Calculated properties

We ran rigid-ion Morse (force field) on CaZnO2 (#160) and found that its elastic modulus C11 is 111.8 GPa, its elastic modulus C12 is 70.13 GPa, its elastic modulus C13 is 74.62 GPa, its elastic modulus C33 is 203.6 GPa and its elastic modulus C44 is -4.40 GPa.
When AuC6 (#191) is calculated with PET-OMAD-S (machine-learned potential), the elastic modulus C11 is 621.9 GPa, the elastic modulus C12 is 127.5 GPa, the elastic modulus C13 is 17.72 GPa, the elastic modulus C33 is 26.73 GPa and the elastic modulus C44 is -2.75 GPa.
When B2 HfIr (Pm-3m) is calculated with BLYP (remark: doubtful: the cell is unstable against strain in DFT), the elastic modulus C11 is 184.3 GPa, the elastic modulus C12 is 201.0 GPa and the elastic modulus C44 is 53.35 GPa.
We ran PET-OMat-S (machine-learned potential) on BaZrS3 (#194) (remark: doubtful: the cell is unstable against strain in DFT) and found that its elastic modulus C11 is 74.13 GPa, its elastic modulus C12 is 31.12 GPa, its elastic modulus C13 is 13.32 GPa, its elastic modulus C33 is 93.92 GPa and its elastic modulus C44 is -9.65 GPa.
We ran PET-OMat-S (machine-learned potential) on Na3CuI4 (#166) and found that its elastic modulus C11 is -24.85 GPa, its elastic modulus C12 is 70.92 GPa, its elastic modulus C13 is 13.06 GPa, its elastic modulus C33 is 35.35 GPa and its elastic modulus C44 is 1.29 GPa.
When Cu2ClI (R-3m) is calculated with MACE-MPA-0 (machine-learned potential), the elastic modulus C11 is 61.39 GPa, the elastic modulus C12 is 41.75 GPa, the elastic modulus C13 is 32.46 GPa, the elastic modulus C33 is 67.55 GPa and the elastic modulus C44 is -0.67 GPa.
We ran GFN1-xTB (tight binding) on Ti5SiN8 (#82) and found that its elastic modulus C11 is 167.9 GPa, its elastic modulus C12 is 115.1 GPa, its elastic modulus C13 is 163.6 GPa, its elastic modulus C33 is 202.0 GPa and its elastic modulus C44 is 43.08 GPa.
When Bi2RuTiO6 (#146) is calculated with MACE-MPA-0 (machine-learned potential), the elastic modulus C11 is 181.9 GPa, the elastic modulus C12 is 168.9 GPa, the elastic modulus C13 is 86.71 GPa, the elastic modulus C33 is 127.5 GPa and the elastic modulus C44 is 35.35 GPa.